crystal, symmetry, case, method, remark, result
Li2HgSiS2Se2, No. 40, -, PBEsol+D3, doubtful, reciprocal of the direction-averaged inverse hole effective mass 1.208 m0
Mo4SSe3Te4, No. 8, +2.4% shear strain between [010] and [100], LDA, -, reciprocal of the direction-averaged inverse hole effective mass 1.437 m0; strain-induced change in total energy 0.803 meV per atom; σ_shear 0.480 GPa
CdBiAsO5, No. 2, -, LDA, doubtful, reciprocal of the direction-averaged inverse hole effective mass 2.658 m0
C3H3IN2O3, No. 11, -, r²SCAN+D3(BJ), doubtful, reciprocal of the direction-averaged inverse hole effective mass 2.098 m0
SbGa3Se4Te2, Cm, -0.8% uniaxial strain along [100], GGA-PBEsol, doubtful, reciprocal of the direction-averaged inverse hole effective mass 0.537 m0
SnAu2Cl8, No. 2, -, r²SCAN+D3(BJ), doubtful, reciprocal of the direction-averaged inverse hole effective mass 1.280 m0
orthorhombic-I ZrO2, Pbca, -0.8% biaxial strain in the (001) plane, r²SCAN, -, reciprocal of the direction-averaged inverse hole effective mass 2.154 m0; strain-induced change in total energy 1.960 meV per atom; mean in-plane normal stress in the tension-positive convention -3.136 GPa
Pb2HfTiO6, No. 225, -, rSCAN, -, reciprocal of the direction-averaged inverse hole effective mass 0.479 m0
CsPo, Pbam, -, optB88-vdW, -, reciprocal of the direction-averaged inverse hole effective mass 0.591 m0
Ga2AlP3, No. 8, -, mBJ, -, reciprocal of the direction-averaged inverse hole effective mass 0.390 m0
TlVF8, No. 38, +2% uniaxial strain along [001], BEEF-vdW, doubtful, reciprocal of the direction-averaged inverse hole effective mass 0.961 m0
hexagonal WO3, No. 191, +1% biaxial strain in the (11-20) plane, MS-PBEl, doubtful, reciprocal of the direction-averaged inverse hole effective mass 1.895 m0
CuInSi2O6, R3, -0.5% biaxial strain in the (0001) plane, GGA-PBEsol, doubtful, reciprocal of the direction-averaged inverse hole effective mass 4.101 m0
Ba2La2O5, No. 123, -, LDA, doubtful, reciprocal of the direction-averaged inverse hole effective mass 0.987 m0
LaYO3, No. 187, -0.8% biaxial strain in the (0001) plane, GGA-PBEsol, -, reciprocal of the direction-averaged inverse hole effective mass 1.565 m0; strain-induced change in total energy 1.808 meV per atom; mean in-plane normal stress in the tension-positive convention -1.706 GPa
C6H5FN2O2, No. 14, -, r²SCAN+D3(BJ), doubtful, reciprocal of the direction-averaged inverse hole effective mass 3.663 m0